DFT results

[HSEsol] Cs1 In1 Se6 Sn2 [P1]: calculated energy band gap = 2.25 eV; vs experimental value: Cs1 In1 Se6 Sn2 (trigonal): band gap = 1.78 eV
[GGA-PBEsol] Na2Si2O5 [Ccc2]: calculated energy band gap = 4.41 eV